DFT results

DFT (PBEsol) predicts that Pt5Cu (P-62m) has a c33 of 374.3 GPa, a c44 of 44.63 GPa, an unscreened plasma energy averaged over polarisation directions of 5.091 eV, a basal-plane Drude plasma energy ħω_p of 5.416 eV, an intraband plasma frequency ωp (E ∥ c) of 4.368 eV and a ρ0λ averaged over transport directions of 6.378 10⁻¹⁶ Ω m².

DFT (PBEsol) predicts that LuGa3Al2 (P-3m1) has a c33 of 145.9 GPa, a c44 of 50.70 GPa, an intraband plasma frequency ωp (E ∥ c) of 3.667 eV, a ρλ perpendicular to the c-axis of 19.46 10⁻¹⁶ Ω m², a Poisson's ratio (Voigt–Reuss–Hill average) of 0.254 and a longitudinal sound speed in the polycrystalline material of 4.524 km s⁻¹.

DFT (PBEsol) gives MgSb2O6 (P-31m) a c33 of 138.2 GPa, a c44 of 51.07 GPa, a Poisson's ratio (Voigt–Reuss–Hill average) of 0.276, a longitudinal sound speed in the polycrystalline material of 5.985 km s⁻¹, a vt (polycrystal) of 3.331 km s⁻¹ and a Debye temperature (elastic) of 485.6 K.

DFT (PBEsol) predicts that YGaAl2 (P4/mmm) has a c33 of 135.6 GPa, a c44 of 56.60 GPa, an unscreened plasma energy averaged over polarisation directions of 6.189 eV, a basal-plane Drude plasma energy ħω_p of 6.140 eV, an intraband plasma frequency ωp (E ∥ c) of 6.287 eV and a ρ0λ averaged over transport directions of 11.76 10⁻¹⁶ Ω m².

DFT (PBEsol) predicts that TiHf2B6 (P6/mmm) has a c33 of 461.5 GPa, a c44 of 272.0 GPa, a Poisson's ratio (Voigt–Reuss–Hill average) of 0.129, a longitudinal sound speed in the polycrystalline material of 8.050 km s⁻¹, a vt (polycrystal) of 5.253 km s⁻¹ and a Debye temperature (elastic) of 814.5 K.

DFT (PBEsol) gives Mg3Ir2RhAl3 (P-62m) a c33 of 179.7 GPa, a c44 of 58.95 GPa, a Poisson's ratio (Voigt–Reuss–Hill average) of 0.305, a longitudinal sound speed in the polycrystalline material of 5.243 km s⁻¹, a vt (polycrystal) of 2.776 km s⁻¹ and a Debye temperature (elastic) of 371.9 K.

DFT (PBEsol) gives Sr2PdZnN (P4/mmm) a c33 of 140.5 GPa, a c44 of 33.49 GPa, an unscreened plasma energy averaged over polarisation directions of 4.010 eV, a basal-plane Drude plasma energy ħω_p of 3.629 eV, an intraband plasma frequency ωp (E ∥ c) of 4.679 eV and a ρ0λ averaged over transport directions of 19.06 10⁻¹⁶ Ω m².

DFT (PBEsol) gives HfNb2VC4 (I4/mmm) a c33 of 661.4 GPa, a c44 of 169.2 GPa, a Poisson's ratio (Voigt–Reuss–Hill average) of 0.221, a longitudinal sound speed in the polycrystalline material of 8.000 km s⁻¹, a vt (polycrystal) of 4.790 km s⁻¹ and a Debye temperature (elastic) of 713.8 K.